Simulation summary

We ran DFT (PBEsol) on an Al-on-Si substitution (AlSi) (site 6 of 6) in Si6CGe5 (space group P3m1) (1-in-18 replacement) and found that its electronic DOS in a window of about ±0.4 eV centered on the Fermi energy is 0.120 states/eV per atom.
When a neutral Si antisite on the C site (SiC) in GeSi4C (space group P3m1) (cell size N_atoms = 24) is calculated with DFT (PBEsol), the electronic DOS in a window of about ±0.4 eV centered on the Fermi energy is 0.117 states/eV per atom.
We ran LAK on a neutral Ta antisite on the Nb site (TaNb) in NbTa2C3 (space group P-3m1) (cell size N_atoms = 24) and found that its electronic DOS in a window of about ±0.4 eV centered on the Fermi energy is 0.292 states/eV per atom.
When neutral interstitial H (H_i) in Y2Ca2CAs2 (space group P-6m2) (cell size N_atoms = 28) is calculated with DFT (PBEsol) (remark: doubtful: the average over energy may be far from the value at the Fermi level itself, and can even change the other way), the electronic DOS in a window of about ±0.4 eV centered on the Fermi energy is 0.184 states/eV per atom.
When ReMo3S8 (space group Pmm2) is calculated with DFT (r2SCAN) (remark: doubtful: the average over energy may be far from the value at the Fermi level itself, and can even change the other way), the electronic DOS in a window of about ±0.4 eV centered on the Fermi energy is 0.229 states/eV per atom.
We ran r²SCAN+rVV10 on a nanosheet of In2AsBi and found that its electronic DOS in a window of about ±0.4 eV centered on the Fermi energy is 0.242 states/eV per atom.
When a neutral S interstitial (S_i) in SnNbS2Se2 (space group P3m1) (cell size N_atoms = 24) is calculated with r²SCAN+rVV10, the electronic DOS in a window of about ±0.4 eV centered on the Fermi energy is 0.238 states/eV per atom.
When Si2GeC (space group P-4m2) is calculated with DFT (PBE), the electronic DOS in a window of about ±0.4 eV centered on the Fermi energy is 0.185 states/eV per atom.
We ran RPBE on a C-on-O substitution (CO) in η-Pd2Zr4O (1-in-4 replacement) and found that its electronic DOS in a window of about ±0.4 eV centered on the Fermi energy is 0.929 states/eV per atom.
When V substituting for W in NbWSe4 (space group P-6m2) (1 in 4) is calculated with GFN1-xTB (tight binding), the electronic DOS in a window of about ±0.4 eV centered on the Fermi energy is 0.743 states/eV per atom.
We ran DFT (r2SCAN) on Ta2InLiN4 (space group F222) and found that its electronic DOS in a window of about ±0.4 eV centered on the Fermi energy is 0.254 states/eV per atom.
When a P-on-N substitution (P_N) in ZrVCN (space group P3m1) (dopant: P, 25%) is calculated with AM05, the electronic DOS in a window of about ±0.4 eV centered on the Fermi energy is 0.623 states/eV per atom.
When an In-on-Ag substitution (InAg) in Al3Ag (space group C2/m) (1-in-9 replacement) is calculated with DFT (PBEsol) (remark: doubtful), the electronic DOS in a window of about ±0.4 eV centered on the Fermi energy is 0.330 states/eV per atom.
We ran DFT (PBEsol) on a Mo-on-Ta substitution (MoTa) in RuWTa2 (space group P4/mmm) (1-in-16 replacement) and found that its electronic DOS in a window of about ±0.4 eV centered on the Fermi energy is 0.568 states/eV per atom.
When NaCl-type lanthanum arsenide is calculated with DFT (PBEsol), the electronic DOS in a window of about ±0.4 eV centered on the Fermi energy is 0.171 states/eV per atom.
When a neutral vacancy on the Mo sublattice (VMo) (12-fold site) in Mo3B2 (space group P4/mbm) (cell size N_atoms = 30) is calculated with DFT (PBE), the electronic DOS in a window of about ±0.4 eV centered on the Fermi energy is 0.510 states/eV per atom.
When Sb substituting for Se in pyrite-type RhSe2 (space group Pa-3) (12.5% Sb) is calculated with DFT (PBEsol), the electronic DOS in a window of about ±0.4 eV centered on the Fermi energy is 0.565 states/eV per atom.
When rutile chromium dioxide is calculated with revPBE, the electronic DOS in a window of about ±0.4 eV centered on the Fermi energy is 0.285 states/eV per atom and the largest atomic spin magnetic moment is 2.037 μB.
When W2NbHfO8 (space group Pmmm) is calculated with DFT (r2SCAN), the electronic DOS in a window of about ±0.4 eV centered on the Fermi energy is 0.482 states/eV per atom.
When TaNbMo2As8 (space group Cm) is calculated with DFT-LDA, the electronic DOS in a window of about ±0.4 eV centered on the Fermi energy is 0.332 states/eV per atom.
When Ti3CN2 (space group P21/m) is calculated with DFT-LDA, the electronic DOS in a window of about ±0.4 eV centered on the Fermi energy is 0.342 states/eV per atom.
When Sn3MoS8 (space group R-3m) is calculated with TPSS, the electronic DOS in a window of about ±0.4 eV centered on the Fermi energy is 0.468 states/eV per atom.
When TiMo2TaS8 (space group Pmm2) is calculated with DFT (r2SCAN), the electronic DOS in a window of about ±0.4 eV centered on the Fermi energy is 0.447 states/eV per atom.
We ran DFT (PBE) on Ti3WSi4 (space group Pmm2) and found that its electronic DOS in a window of about ±0.4 eV centered on the Fermi energy is 0.575 states/eV per atom.